Calculated properties

* La2SnI2 in R-3m: PET-OMat-S+D3(BJ) (machine-learned potential) bulk modulus 20 GPa
* WTa2S4Se2 in #156: HSE06+D3(BJ) density of states within about 0.2 eV of the Fermi level 0.393 states/eV per atom